Calculated properties

- BaGa2B2O7(110) slab in Cmcm, No. 63, O termination above GaO2, from the bulk band edges: DFT-r2SCAN E_vac − E_VBM 6.87 eV
- YP3O9(001) slab in P2_1/m, No. 11, YO termination above O and P, from the bulk band edges: DFT-HSE06 E_vac − E_VBM 7.79 eV